{"formula": "Ge(100)-(2×1), with one OH and one H on each dimer, and every OH on the same side of the row", "case": "surface O atom (bonded to H and Ge, and to In of the adsorbate; 1.1 Å below the adsorbate-free surface's top heavy atom) beside reacted InMe3 (split into C2H6In (on O) and CH3 (on Ge)), coverage 0.78 per nm²", "xc": "PBEsol ΔSCF on r²SCAN+rVV10 geometries", "remark": "its lab check passed, but had no case like this; other products may be lower", "core-level O 1s binding energy (from the vacuum level of the adsorbate-free surface, calibrated to one measured line) [eV]": 535.59}
{"formula": "LiTaO3", "sg": "R3c, No. 161", "case": "LiNbO3-type, equibiaxial tensile strain in the (0001) plane, relaxed along the plane normal", "xc": "DFT-r2SCAN", "remark": "the structure may change to another form before the highest stress; past the first instability in r2SCAN", "mean in-plane true stress (at 12.8% biaxial strain) [GPa]": 15.0, "mean in-plane true stress (at 13% biaxial strain) [GPa]": 15.5, "mean in-plane true stress (at 13.2% biaxial strain) [GPa]": 16.2, "mean in-plane true stress (at 13.5% biaxial strain) [GPa]": 16.6, "mean in-plane true stress (at 13.8% biaxial strain) [GPa]": 17.2, "mean in-plane true stress (at 14% biaxial strain) [GPa]": 17.7}
{"formula": "IrF6 adsorbed on Si-terminated IrSi(011) (axes b < a < c) precovered with 3.8 N(CH3)2 per nm²", "case": "1.57 nm² surface supercell", "xc": "RPBE//rev-vdW-DF2", "remark": "the same calculation in rev-vdW-DF2 missed its lab check on clean surfaces; the layer rearranges into a higher form than its reference, and a lower one may exist", "adsorption energy (negative if bound) [eV]": -3.13}
{"formula": "MoP", "sg": "P-6m2, No. 187", "case": "Ta replacing Mo (TaMo), chemical potentials bounded by the elemental phases or spontaneous vacancy formation, competing compounds not considered", "xc": "RPBE on r²SCAN geometries", "remark": "not checked against measurements", "solution energy (Mo-rich, Ta from bulk Ta) [eV]": -0.31, "solution energy (P-rich, Ta from bulk Ta) [eV]": -1.56}
{"formula": "otherwise clean InAs(110)", "case": "reaction AsH3(g) + Cl* → AsH2* + HCl(g) (exchange with a surface group; the molecule's H atom bonds to the surface group's Cl atom, and the rest of the molecule stays on the surface) at a surface In atom, a neighbouring As bears H, 1.57 nm² cell", "xc": "HSE06-D3(BJ)//r²SCAN+rVV10", "remark": "not checked against measurements", "adsorption energy before reaction (negative if bound) [eV]": -0.74, "reaction energy (from the separated reactants to the separated products) [eV]": 0.67}
{"formula": "reaction Ni(iPr-amd)2* → Ni(iPr-amd)* + iPr-amd* on Ni/Si-terminated NiSi(010) (axes b < a < c)", "case": "iPr-amd: N,N'-diisopropylacetamidinate", "xc": "harmonic transition-state theory on r²SCAN+rVV10//rev-vdW-DF2", "remark": "the same calculation in rev-vdW-DF2 missed its lab check on barriers; the surface itself rearranges", "log10 of the forward rate constant in s⁻¹ (200 °C)": 8.5, "log10 of the forward rate constant in s⁻¹ (300 °C)": 9.0, "log10 of the forward rate constant in s⁻¹ (400 °C)": 9.4}
{"formula": "monoclinic (P21/c) HfO2 with La on 3.12% of the cation sites and H on 1.56% of the anion sites", "case": "stress-free, one quasi-random Hf31LaO63H cell", "xc": "r²SCAN+rVV10", "mean static permittivity (at fixed strain)": 17.6, "lowest principal static permittivity (at fixed strain)": 14.6, "middle principal static permittivity (at fixed strain)": 18.4, "highest principal static permittivity (at fixed strain)": 19.9}
{"formula": "cluster of 3 Pd atoms on W(110) precovered with 0.5 ML of O at threefold sites in a (2×1) pattern", "case": "most stable cluster geometry obtained, surface reaction not included", "xc": "RPBE", "remark": "the same calculation in r2SCAN+rVV10 missed its lab check; rests on an intact structure that is metastable against reacting with the surface", "binding energy per atom against isolated adatoms (positive if bound) [eV]": 0.08, "energy to detach one atom as an isolated adatom [eV]": 0.17, "binding energy per atom against free atoms (positive if bound) [eV]": 3.15}
{"formula": "excess Mg atom in BPSG with B:P:Si = 3:2:14", "case": "charge state 0, ground-state site in each structural model, averaged over models", "xc": "DD-PBE0 on r²SCAN geometries", "remark": "not checked against measurements; the glass is a bond-switching model", "solution energy (against a free Mg atom) [eV]": -3.07}
{"formula": "Q³ α-cristobalite SiO2(101) surface (4.9 SiOH nm⁻²)", "case": "loss peak (mostly the O-H stretch of OH bonded to Si) in the infrared difference spectrum (after less before, reacting groups only, field normal to the surface, 20 cm-1 line width) of the step La-O-H* + HfCl4 → La-O-HfCl3* + HCl (earlier: LaCp3 binds at O-H and loses Cp as CpH, then H2O replaces the grafted group's Cp with OH, releasing CpH (twice)), 1.6 nm² supercell", "xc": "r²SCAN+rVV10", "remark": "not checked against measurements; other bonds also changed, which the equation doesn't show; the product may have lower forms", "infrared intensity lost (per cell, as that of one line of the same height) [km/mol]": 45}
{"formula": "SiH3CH3* on Si-terminated TaSi2(10-12) precovered with 11.8 Si*/nm²", "case": "1.53 nm² surface supercell", "xc": "rev-vdW-DF2", "C-H bond length within the adsorbate [Å]": 1.10, "C-Si bond length within the adsorbate [Å]": 1.88, "longest Si-H bond length within the adsorbate [Å]": 1.50}
{"formula": "gaseous BMe3(PMe3)", "case": "name: trimethyl(trimethylphosphine)boron", "xc": "r²SCAN-D4//ωB97X-D3(BJ)", "remark": "not checked against measurements", "vertical ionization energy [eV]": 8.58, "adiabatic ionization energy [eV]": 7.85}